DFT results

| compound | symmetry | functional | remark | enthalpy of mixing ΔH_mix from the Pnnm end members FeTe2 and FeS2 [meV atom⁻¹] |
|---|---|---|---|---|
| FeTeS | Pmn21 | r²SCAN | doubtful: it includes the strain energy of another functional's geometry | 94.34 |
| Fe2TeS3 | Pm | PBE | doubtful: it includes the strain energy of another functional's geometry | 88.41 |